Calculated properties

| Crystal | Symmetry | Case | Functional | Remark | Step formation energy per period [meV] | Step formation energy per length [meV/Å] |
|---|---|---|---|---|---|---|
| cobalt | P63/mmc | step edge parallel to [0001] between (10-10) terraces, unreconstructed, terrace ending in a close pair of planes, one layer high, from the vicinal (4-1-30) surface with terraces 8.6 Å wide, second lowest-energy edge termination in PBEsol, whose least coordinated atom is Co with 5 neighbours | GGA-PBEsol | the same calculation in r2SCAN+rVV10 missed its lab check | 1111 | 280.6 |
| Ir | Fm-3m | step along [001] on the (110) surface, unreconstructed, one layer high, from the vicinal (430) surface with terraces 9.5 Å wide | r2SCAN+rVV10 on rescaled PBEsol geometries | this method missed its lab check; not converged with the slab's thickness or the k-mesh | 306 | 79.5 |